First-principles data

According to r²SCAN+rVV10, BiSbSTe2 [R3m] has a formation energy of -0.3 eV per atom.
According to vdW-DF-cx, a two-dimensional (2D) nanosheet of Ge2BiSb3Te8 [Pm] (thickness 1 layer) (remark: doubtful: it includes the strain energy of another functional's geometry) has a formation energy of -0.1 eV per atom.